First-principles data

Mn$_3$Fe in No. 123, (001) facet | DFT (r2SCAN) | surface energy γ 1.99 J m⁻²
A15 Nb3Os in Pm-3n | DFT (r2SCAN) | formation energy per atom -0.31 eV/atom